Calculated properties

- rutile-type TiO₂ with 3 Ce substituted for Ti per 8 formula units, one quasi-random cell, stress-free, space group C2, the ideal rutile cell's axes a ≤ b: DFT (PBEsol) (remark: the same calculation in PBEsol on the r2SCAN+rVV10 structure missed its lab check) optical dielectric constant ε_opt (E ∥ a) 6.03, ε∞ (E ∥ b) 6.03, high-frequency dielectric constant along c 7.55
- InGaZnO4 (space group P2/m), vacancy of In next to interstitial H, with its cations ordered, in its lowest form at each charge: HSE06 hybrid DFT (remark: the supercell may bias an open shell's anisotropy; not checked against measurements) min eig(Pij), elastic dipole tensor, q = -1, EF − E_VBM = 0 (positive for expansion) -1.8 eV, intermediate principal value of the force dipole tensor (elastic dipole, positive for dilation of the crystal) in the -1 charge state, EF at the valence band top 2.9 eV, largest principal value of the elastic dipole tensor in charge state -1 with the Fermi level at the VBM (positive for lattice expansion) 3.1 eV
- gas-phase dissociative electron attachment e⁻ + SiMe2(nBu) → SiMe2 + nBu⁻: r²SCAN-D4//ωB97X-D3(BJ) (remark: not checked against measurements) thermodynamic energy threshold E_thr at 0 K 2.82 eV
- adsorbed H atom on C-precovered Mo(110), C precoverage 11.6 × 10¹⁴ cm⁻², 1.12 nm² cell: rev-vdW-DF2 (remark: this method missed its lab check on clean surfaces; the surface itself rearranges; the layer has a lower arrangement that the search missed; the search may have missed a lower arrangement of the layer; may include a further rebuilding of the surface) formation energy E_f with respect to gaseous H₂ -0.64 eV, weakening of adsorption relative to the clean surface (positive if weaker) 0.07 eV
- the aqueous cleavage of the Si-O bond of Si(NHSiH3)(OSiH3)(OH)-OSiH3 (a cluster model of silicon oxynitride) by H3PO4, 3 further explicit waters, etchant at 1 mol/L, associative path: LC-ωPBE-D3(BJ)/SMD//B3LYP-D4 (remark: this method missed its lab check; no saddle was found, so a constrained structure stands in for it) ΔG_TS1 relative to the sum of the isolated reactants (Si–O bond making, T = 25 °C) 51.6 kJ mol⁻¹
- diamond cubic Si (space group Fd3̄m, no. 227), Se substitutional, net spin 0 μB at charge +2 and 1 μB at charge +1: DD-r²SCAN (remark: such values missed their lab check) emission linewidth at 0 K for electron capture by the +2 charge state 0.08 eV, free-to-bound emission linewidth at 0 K (hole capture in charge state +1) 0.08 eV
- OH-terminated m-HfO₂(1̄11) (terminal OH: 2.3 nm⁻², bridging OH: 2.3 nm⁻²), O atom (in C12H27HfO3; bonded to C and Hf, and to Hf of the surface; one of 2 alike) of the adsorbed product of the step O-H* + Hf(OtBu)4 → O-Hf(OtBu)3* + tBuOH, coverage 0.76 per nm²: PBEsol ΔSCF on r²SCAN+rVV10 geometries (remark: not checked against measurements; the product may have lower forms) core-level O 1s binding-energy shift (relative to O bonded to C and Hf in gaseous Hf(OtBu)4) 0.23 eV
- non-crystalline In–Ga–Zn oxide with [In]:[Ga]:[Zn] = 2:1:3, O atom (bonded to 1 In and 2 Zn; to 2 In and 2 Zn without the defect; 3.11 Å from the defect) at an O vacancy holding two H (charge +2; as one H on metal and a hydroxyl; the missing O was bonded to 1 In and 3 Zn; nearest metals Zn at 1.7 Å, Zn at 2.2 Å, Zn at 2.2 Å, In at 2.5 Å and Zn at 3.0 Å): HSE06 on r²SCAN geometries (remark: such values missed their lab check; a learned potential made the glass) nuclear quadrupole coupling constant C_Q of ¹⁷O -3.95 MHz
- gas-phase ion-pair formation e⁻ + LaCl2(NMe2) → LaCl(NMe2)⁺ + Cl⁻ + e⁻: PBE0-D3(BJ)//ωB97X-D3(BJ) (remark: not checked against measurements) thermodynamic energy threshold E_thr at 0 K 6.93 eV
- aqueous conversion of [MnF2(OH)(H2O)]⁻ (distorted tetrahedral, sextet) to [MnF2(OH)]⁻ (trigonal planar, sextet), balanced by liquid water: ωB97M-V/SMD//B3LYP-D4 with no outer waters (remark: not checked against measurements) standard ΔG at 25 °C 19.0 kJ mol⁻¹
- zinc-blende CSi, Cd dopant on a Si site, charge -2, no free-carrier scattering, 1e20 defects/cm³, 300 K, relaxation-time approximation: PBEsol (partly with r²SCAN force constants) + T-matrix and Boltzmann transport (remark: the same calculation in r2SCAN missed its lab check on dopants that give free carriers; the defect's scattering is probably a little low; may not be converged in the phonon mesh; from a small supercell, whose images affect the defect strongly) vibrational frequency below which modes carry 50% of the phonon heat flux 3.0 THz, phonon mean free path (MFP) at which cumulative κ reaches 50% of the total 250 nm
- clean GaAs(111)B-2×2, neutral Si atom on Ga's site, 1.66 nm² cell: HSE06-D3(BJ)//r²SCAN+rVV10 (remark: r2SCAN+rVV10 missed its lab check; its electronic state is in doubt) E_seg (layer 6 → layer 2), negative if favorable -0.50 eV
- W2B (space group I4/mcm): rev-vdW-DF2 minimum B-B distance 2.391 angstrom, nearest B–W separation 2.386 angstrom, minimum W-W distance 2.675 angstrom
- vapor-phase conversion of WCl₆ to W(N(CH₃)₂)Cl₅ by ligand exchange with SiH₃N(CH₃)₂ (byproduct SiH₃Cl): ωB97X-D3(BJ) d(W-Cl) for the reacting bond of reactant 1 2.27 angstrom, Mayer bond order of the first reactant's reacting tungsten–chlorine bond 1.17, Hirshfeld atomic charge on tungsten in reactant 1 0.57 e, Si–N interatomic distance for the bond undergoing reaction in the second reactant 1.72 angstrom, Mayer bond order of the second reactant's reacting silicon–nitrogen bond 1.11, charge on the silicon centre in the second reactant by Hirshfeld partitioning 0.34 e
- bare W(110), full inhibitor layer of C6H6 (bound by C6H6 → C6H5* + ½ H2), 1.48 nm² cell, 2.7 molecules per nm²: r²SCAN+rVV10 (remark: this method missed its lab check on layers' densities and losses) average ΔE of reaction per molecule -1.83 eV, reaction energy for re-adsorption of the most weakly bound molecule -1.54 eV
- gas-phase reaction GaMe2(NHiPr) → GaHMe2 + HN=CMe2: transition-state theory on ωB97M-V//PBE0-D3(BJ) (remark: not checked against measurements) log10[k∞(200 °C)/s⁻¹] -2.8, log10[k∞(300 °C)/s⁻¹] 0.1, log10[k∞(400 °C)/s⁻¹] 2.1